First-principles data

formula  space group  case  functional  remark  result
cubic Cu₃N  -  Hf_Cu center, 1 out of 24  r²SCAN  doubtful  substitutional energy 0.01 eV
FrMnCl₃  P6₃/mmc  Al_Mn center, 1 out of 6  GGA-PBEsol  -  substitutional energy -0.87 eV
Hg₂ZnTe₃ (112̄0) surface  P3m1  thickness t = 9.0 Å  OFR2  -  CBM depth below vacuum 4.03 eV
Ga₅AlP₅Sb  Pmm2  Sn_P center (site 2 of 5), 1 out of 20  HSE  doubtful: the run may have ended in a false, metastable or unconverged electronic or spin state  calculated largest E_g near the Fermi energy 0.760 eV; total spin moment per cell 0.000 μB; highest spin moment of any atom 0.102 μB